Q: What does HISS give for the Ge_Cu defect in hexagonal delafossite YCuO₂ (1 in 8)?
A: The computed E_gap (HOMO-LUMO) is 1.202 eV, the net spin magnetization integrated over the cell is 1 μ_B and the maximum site-projected spin moment is 0.096 μ_B.

Task: estimate the PBE0-1/3 result for the neutral Pᵢ defect in Ca₃BPO₃ in P6₃/mmc (48-atom cell).
Answer: computed E_gap (HOMO-LUMO) 2.272 eV, net spin magnetization integrated over the cell 1 μ_B and maximum site-projected spin moment 0.177 μ_B

Task: estimate the M08-HX result for stannite-type copper cadmium tin selenide.
Answer: computed E_gap (HOMO-LUMO) 3.258 eV

Task: estimate the GGA-PBEsol result for the Sn_As defect (site 2 of 2) in In₄As₃Sb in I-42m (1 in 12).
Answer: computed E_gap (HOMO-LUMO) 0.000 eV

Task: estimate the AM05 result for Ga substituting for Zn in chalcopyrite ZnSnAs2 in I-42d (1 in 8).
Answer: computed E_gap (HOMO-LUMO) 0.000 eV

Task: estimate the HISS result for the Mo_Ta defect in M-yttrium tantalate (25% Mo).
Answer: computed E_gap (HOMO-LUMO) 3.006 eV, net spin magnetization integrated over the cell 1 μ_B and maximum site-projected spin moment 0.565 μ_B

Task: estimate the HSE06 hybrid DFT result for Ga₆PSb₅ in P3m1.
Answer: computed E_gap (HOMO-LUMO) 0.078 eV

Q: What does HSE06 hybrid DFT give for the Nb_In defect in WZ indium(III) arsenide (1 in 18)?
A: The computed E_gap (HOMO-LUMO) is 0.316 eV and the maximum site-projected spin moment is 1.372 μ_B.

Q: What does GGA-PBEsol give for the Zn_In defect (4-fold site) in indium monotelluride-I (1 in 16)?
A: The computed E_gap (HOMO-LUMO) is 0.000 eV.

Task: estimate the r²SCAN+D3(BJ) result for P substituting for S (site 6 of 8) in HfTi2SnS8 in P3m1 (1 in 24).
Answer: computed E_gap (HOMO-LUMO) 0.000 eV

Task: estimate the r²SCAN+D3(BJ)-ATM result for Se substituting for P in In3N2P in Cc (1 in 6).
Answer: computed E_gap (HOMO-LUMO) 0.000 eV

Q: What does r²SCAN+D3(BJ) give for the neutral Oᵢ defect in RbTaSBr₄ in C2 (28-atom cell)?
A: The computed E_gap (HOMO-LUMO) is 1.641 eV.

Q: What does r²SCAN+rVV10 give for As substituting for Ge (site 8 of 8) in SnSiGe2 in P1 (1 in 16)?
A: The computed E_gap (HOMO-LUMO) is 0.000 eV.

Task: estimate the WC result for the Ge_Al defect in TiTcPtAl in F-43m (25% Ge).
Answer: computed E_gap (HOMO-LUMO) 0.000 eV

Q: What does MS0 give for Au substituting for Pt in TiCoPtAl in R3m (1 in 8)?
A: The computed E_gap (HOMO-LUMO) is 0.000 eV.

Q: What does DFT-LDA give for In2Ga3AlSb6 in P-4m2?
A: The computed E_gap (HOMO-LUMO) is 0.000 eV.